transition-state theory on optB88-vdW//r2SCAN+rVV10 gives (cyclopentadienyl)trimethoxohafnium adsorbed on a full inhibitor layer of aniline (bound by aniline → C6H6N* + ½ H2; 2.7 per nm²) on clean W(110) (1.48 nm² supercell, gas pressure 10 Pa) (remark: not checked against measurements; with estimated vibrations) a log10 of the equilibrium fractional coverage by the intact molecule, ignoring reactions (250 °C) of -5.4.
rev-vdW-DF2//r2SCAN+rVV10 predicts that the reaction [C5H4N]* + Mo(cht)(CO)3 → [C5H4N]Mo(cht)(CO)2* + CO (Mo(cht)(CO)3 = tricarbonyl(cycloheptatriene)molybdenum) at a full inhibitor layer of pyridine (bound by pyridine → C5H4N* + ½ H2; 4.5 per nm²), less one molecule per cell, on bare TiN(100) (1.78 nm² cell) (remark: not checked against measurements; a spectator ligand has slipped on or left its metal; its electronic state is in doubt) has an activation barrier (from the adsorbed state) of 3.00 eV.
transition-state theory on ωB97M-V//r2SCAN+rVV10 gives H2 adsorbed on Si(100)-(2×1), with one H on each dimer atom, carrying the product of Si-H* + Ru(C6H6)(chd) → Si-Ru(C6H6)(chd·H)* (supercell area of 1.18 nm²) (remark: not checked against measurements) a Arrhenius activation energy of molecular desorption (250 °C) of 0.02 eV, a log10 of the rate constant of molecular desorption in s⁻¹ (150 °C) of 12.1, a log10 of the rate constant of molecular desorption in s⁻¹ (250 °C) of 12.1, a log10 of the rate constant of molecular desorption in s⁻¹ (350 °C) of 12.1 and a log10 of the rate constant of molecular desorption in s⁻¹ (450 °C) of 12.1.
transition-state theory on r2SCAN+rVV10 predicts that the reaction [C6H4N3]* + Hf(NMe2)4 → NMe2* + [C6H4N3]Hf(NMe2)3* (Hf(NMe2)4 = tetrakis(dimethylamido)hafnium) at a full inhibitor layer of benzotriazole (bound by benzotriazole + OH* → C6H4N3* + H2O; 4.2 per nm²) on a-HfO2 slab with 6.7 surface OH per nm² (1.19 nm² supercell, gas pressure 10 Pa) (remark: not checked against measurements; from a constrained structure, not a true saddle; one patch of a glass that a learned potential made; with estimated vibrations) has a log10 of the prefactor of the reaction from the adsorbed state in s⁻¹ (250 °C) of 7.5 and a log10 of the rate constant of the reaction from the adsorbed state in s⁻¹ (250 °C) of -16.6.
r2SCAN+rVV10 predicts that tris(cyclopentadienyl)lanthanum adsorbed on a full inhibitor layer of (dimethylamino)trimethylsilane (bound by SiMe3(NMe2) + H* → SiC3H9* + C2H7N; 2.8 per nm²), less one molecule per cell, on a-SiO2 slab with 4.1 surface OH per nm² (supercell area of 1.45 nm²) (remark: not checked against measurements; one patch of a glass that a learned potential made; the slab has a lower form) has a molecular adsorption energy (negative if bound) of -1.02 eV.
ωB97M-V//r2SCAN+rVV10 predicts that the reaction GeCl4 → GeCl3* + Cl* on Si0.5Ge0.5(100)-(2×1):H (1 H per dimer atom) (supercell area of 1.22 nm²) (remark: not checked against measurements; one random arrangement of the alloy; other bonds change too) has a reaction energy (from the separated reactants to the adsorbed products) of -0.80 eV.
optB88-vdW//r2SCAN+rVV10 predicts that the reaction Ru(EtCp)2 → C14H17Ru* + H* (by C-H scission; Ru(EtCp)2 = bis(ethylcyclopentadienyl)ruthenium) at a full inhibitor layer of butanethiol (bound by BuSH → C4H9S* + H*; 2.5 per nm²) on TiC(100) (clean surface) (supercell area of 1.21 nm²) (remark: not checked against measurements) has a reaction energy (from the separated reactants to the adsorbed products) of 0.46 eV.
transition-state theory on r2SCAN+rVV10 predicts that tetrakis(dimethylamido)hafnium adsorbed on a full inhibitor layer of phenol (bound by phenol → C6H5O* + ½ H2; 2.5 per nm²), less one molecule per cell, on bare Ru(0001) (1.57 nm² cell, gas at 10 Pa) (remark: not checked against measurements; with estimated vibrations) has a log10 of the equilibrium fractional coverage by the intact molecule, ignoring reactions (250 °C) of -5.1.
transition-state theory on r2SCAN+rVV10 predicts that TiCl4 adsorbed on a full inhibitor layer of acetylacetone (enol) (bound by Hacac + OH* → C5H7O2* + H2O; 2.0 per nm²) on amorphous TiO2 with 4.1 OH per nm² (1.46 nm² cell, gas at 10 Pa) (remark: not checked against measurements; one patch of a glass that a learned potential made; with estimated vibrations) has a log10 of the equilibrium fractional coverage by the intact molecule, ignoring reactions (250 °C) of -2.0.
transition-state theory on optB88-vdW//r2SCAN+rVV10 gives the reaction C6H5* + H2 → C6H6 + H* at a full inhibitor layer of C6H6 (bound by C6H6 → C6H5* + ½ H2; 2.6 per nm²) on clean Mo(110) (1.54 nm² supercell, gas pressure 10 Pa) (remark: r2SCAN+rVV10 missed its lab check on layers' densities and losses; a lower path may exist) a Arrhenius activation energy of the reaction from the adsorbed state (250 °C) of 0.59 eV, a log10 of the rate constant of the reaction from the adsorbed state in s⁻¹ (250 °C) of 5.8, a log10 of the reverse rate constant in s⁻¹ (250 °C) of 0.4 and a log10 of the reaction probability per collision (250 °C) of -8.2.
r2SCAN+rVV10 gives the reaction MoOF3* + H2 → MoHOF2* + HF on wurtzite CoO(0001) with 5.7 bridging OH per nm² (a model of cobalt's native oxide), carrying the product of MoOF4 → MoOF3* + F* (supercell area of 1.40 nm²) (remark: not checked against measurements; a lower path may exist; a spin crossing wasn't calculated; the precursor's own reaction is doubtful; the products lie above the transition state; the saddle covers only part of the step) an activation barrier (from the adsorbed state) of 0.91 eV and a transition-state energy (relative to the separated reactants) of 0.81 eV.
transition-state theory on HSE06-D3(BJ)//r2SCAN+rVV10 (no better than guessing on published processes) gives the initial uptake of Si3H8 with no inhibitor on bare Ge(100), with buckled dimers (p(2×2)) versus amorphous SiO2 with 4.1 OH per nm² (precursor at 10 Pa) (remark: r2SCAN+rVV10 missed its lab check on sticking probabilities; first steps on ideal surfaces, not a film's selectivity; one patch of a glass that a learned potential made; the slab has a lower form; this approach missed its lab check on selectivity) a log10 of the uptake rate on bare Ge over that on SiO2 (400 °C) of 9.7 and a log10 of the uptake rate on bare Ge over that on SiO2 (500 °C) of 8.0.
optB88-vdW//r2SCAN+rVV10 gives the reaction Mo(PhEt)2 → Mo(PhEt)* + PhEt (Mo(PhEt)2 = bis(ethylbenzene)molybdenum) on SiC (4H polytype, (0001) surface, one OH bound to each top Si) (supercell area of 0.98 nm²) (remark: r2SCAN+rVV10 missed its lab check on barriers; a lower path may exist; an electron probably moves on adsorption; crowded by its periodic images; on the hexagonally stacked one of this polytype's two terraces; the path was followed in a higher electronic state; the saddle covers only part of the step; the saddle may be that of another motion) an activation barrier (from the adsorbed state) of 2.21 eV.
r2SCAN+rVV10 predicts that the reaction SiH3Cl → SiH3* + Cl* (with one of the surface's OH pulled off it and onto the Si in the product's settled form, so that the unit has no bond to the surface) on a-Al2O3 slab with 7.2 surface OH per nm² (supercell area of 1.11 nm²) (remark: one patch of a glass that a learned potential made; the slab has a lower form) has a Bader charge of the reacting Al atom at the transition state of 2.59 e, a Bader charge of the reacting O atom at the transition state of -1.49 e, a Bader charge of the reacting Si atom at the transition state of 2.89 e and a Bader charge of the reacting Cl atom at the transition state of -0.79 e.
r2SCAN+rVV10 predicts that the reaction Ru(chd)(CO)2* + H2 → Ru(chd)(CO)2(H2) (which leaves the surface) on β-Si3N4(0001) with 6.0 OH and 6.0 NH per nm², carrying the product of Ru(chd)(CO)3 → Ru(chd)(CO)2* + CO (supercell area of 1.50 nm²) (remark: the reference surface relaxed to a lower form; the slab has a lower form) has a Bader charge of the reacting O atom at the transition state of -1.48 e and a Bader charge of the reacting Ru atom at the transition state of 0.78 e.
transition-state theory on r2SCAN+rVV10 predicts that the reaction [C6H5N]H* + Hf(NMe2)4 → [C6H5N]Hf(NMe2)3* + HNMe2 (Hf(NMe2)4 = tetrakis(dimethylamido)hafnium) at a full inhibitor layer of aniline (bound by aniline → C6H6N* + H*; 2.7 per nm²), less one molecule per cell, on bare NiSi(010), in the setting Pnma, whose b is the shortest axis (1.13 nm² cell, gas at 10 Pa) (remark: not checked against measurements; the slab has a lower form; with estimated vibrations) has a Arrhenius activation energy of the reaction from the adsorbed state (250 °C) of 0.53 eV, a log10 of the prefactor of the reaction from the adsorbed state in s⁻¹ (250 °C) of 8.2, a log10 of the rate constant of the reaction from the adsorbed state in s⁻¹ (250 °C) of 3.1, a log10 of the reverse rate constant in s⁻¹ (250 °C) of 4.2 and a log10 of the reaction probability per collision (250 °C) of -5.9.
transition-state theory on r2SCAN+rVV10 gives the reaction Ru(tmm)(CO)3 → Ru(tmm)(CO)2* + CO (Ru(tmm)(CO)3 = tricarbonyl(trimethylenemethane)ruthenium) at a full inhibitor layer of butanethiol (bound by BuSH + OH* → C4H9S* + H2O; 4.1 per nm²), less one molecule per cell, on native oxide of molybdenum, modeled as amorphous MoO3 with 4.1 OH per nm² (1.46 nm² supercell, gas pressure 10 Pa) (remark: not checked against measurements; from a constrained structure, not a true saddle; one patch of a glass that a learned potential made; with estimated vibrations) a log10 of the prefactor of the reaction from the adsorbed state in s⁻¹ (250 °C) of 14.0 and a log10 of the rate constant of the reaction from the adsorbed state in s⁻¹ (250 °C) of -6.5.
transition-state theory on rev-vdW-DF2//r2SCAN+rVV10 gives the reaction [C4H9S]* + Co(CO)3(NO) → [C4H9S]Co(CO)2(NO)* + CO at a full inhibitor layer of butanethiol (bound by BuSH → C4H9S* + ½ H2; 6.1 per nm²) on clean Cu(111) (1.48 nm² supercell, gas pressure 10 Pa) (remark: not checked against measurements; from a constrained structure, not a true saddle; the final products' energy is unknown; with estimated vibrations) a log10 of the net rate per site in s⁻¹, ignoring competing reactions (150 °C) of -42.9, a log10 of the net rate per site in s⁻¹, ignoring competing reactions (250 °C) of -34.7 and a log10 of the net rate per site in s⁻¹, ignoring competing reactions (350 °C) of -29.2.
transition-state theory on rev-vdW-DF2//r2SCAN+rVV10 gives the reaction [C4H9S]* + Hf(NMe2)4 → NMe2* + [C4H9S]Hf(NMe2)3 (Hf(NMe2)4 = tetrakis(dimethylamido)hafnium) at a full inhibitor layer of butanethiol (bound by BuSH + OH* → C4H9S* + H2O; 5.5 per nm²) on OH-terminated wurtzite ZnO(0001) with a bridging hydroxyl density of 5.6 nm⁻² (1.44 nm² supercell, gas pressure 10 Pa) (remark: not checked against measurements; from a constrained structure, not a true saddle; the polar slab has an unscreened field; with estimated vibrations) a Arrhenius activation energy of the reaction from the adsorbed state (250 °C) of 7.30 eV, a log10 of the rate constant of the reaction from the adsorbed state in s⁻¹ (250 °C) of -62.7 and a log10 of the reaction probability per collision (250 °C) of -78.2.
optB88-vdW//r2SCAN+rVV10 gives H2 adsorbed on Cu2O(100) with 5.6 bridging OH per nm² (a model of copper's native oxide), carrying the product of O-H* + Ru(EtCp)(NC4H4) → O-Ru(EtCp)* + pyrrole (1.43 nm² cell) (remark: not checked against measurements; the precursor's own reaction is doubtful) a molecular adsorption energy (negative if bound) of -0.13 eV.
rev-vdW-DF2//r2SCAN+rVV10 gives the reaction [C6H6N]* + Ru(EtCp)2 → EtCp* + [C6H6N]Ru(EtCp) (Ru(EtCp)2 = bis(ethylcyclopentadienyl)ruthenium) at a full inhibitor layer of aniline (bound by aniline → C6H6N* + ½ H2; 4.3 per nm²), less one molecule per cell, on NiAl(110) (clean surface) (supercell area of 0.92 nm²) (remark: not checked against measurements; a higher saddle may lie on the way; a lower path may exist; crowded by its periodic images; from a constrained structure, not a true saddle) an activation barrier (from the adsorbed state) of 4.07 eV.
transition-state theory on HSE06-D3(BJ)//r2SCAN+rVV10 gives the reaction Mo(CO)3(cht·H)* + H2 → Mo(CO)2(cht·H)(H2)* + CO on amorphous WO3 with 4.1 OH per nm² (a model of tungsten's native oxide), carrying the product of O-H* + Mo(cht)(CO)3 → O-Mo(CO)3(cht·H)* (1.46 nm² supercell, gas pressure 10 Pa) (remark: not checked against measurements; one patch of a glass that a learned potential made; the precursor's own reaction is doubtful; with estimated vibrations) a log10 of the rate constant of the reaction from the adsorbed state in s⁻¹ (250 °C) of -1.5.
transition-state theory on rev-vdW-DF2//r2SCAN+rVV10 gives H2O adsorbed on a full inhibitor layer of butanethiol (bound by BuSH + OH* → C4H9S* + H2O; 3.8 per nm²) on disordered RuO2 layer on Ru(0001), with 3.8 OH per nm² (a model of ruthenium's native oxide) (supercell area of 1.57 nm²) (remark: r2SCAN+rVV10 missed its lab check on layers' densities and losses; its electronic state is in doubt; one patch of a glass that a learned potential made) a Arrhenius activation energy of molecular desorption (250 °C) of 0.66 eV, a log10 of the rate constant of molecular desorption in s⁻¹ (150 °C) of 9.5, a log10 of the rate constant of molecular desorption in s⁻¹ (250 °C) of 11.0, a log10 of the rate constant of molecular desorption in s⁻¹ (350 °C) of 12.0 and a log10 of the rate constant of molecular desorption in s⁻¹ (450 °C) of 12.7.
transition-state theory on r2SCAN+rVV10 (no better than guessing on published processes) predicts that the initial uptake of (cyclopentadienyl)tris(dimethylamido)hafnium with no inhibitor on bare Cu(111) versus β-Si3N4(0001) with 6.0 Cl and 6.0 NH per nm² (P_prec = 10 Pa) (remark: this method missed its lab check on sticking probabilities; first steps on ideal surfaces, not a film's selectivity; the limits are for a further step that takes 1 s or no time; this approach missed its lab check on selectivity; uptake on Cu(111) may be too high; uptake on chlorinated Si3N4 may be too high) has a lower limit of log10 of the uptake rate on Cu(111) over that on chlorinated Si3N4 (150 °C) of 36.9, a lower limit of log10 of the uptake rate on Cu(111) over that on chlorinated Si3N4 (250 °C) of 31.7, a lower limit of log10 of the uptake rate on Cu(111) over that on chlorinated Si3N4 (350 °C) of 27.6, a upper limit of log10 of the uptake rate on Cu(111) over that on chlorinated Si3N4 (150 °C) of 44.3, a upper limit of log10 of the uptake rate on Cu(111) over that on chlorinated Si3N4 (250 °C) of 37.6 and a upper limit of log10 of the uptake rate on Cu(111) over that on chlorinated Si3N4 (350 °C) of 32.6.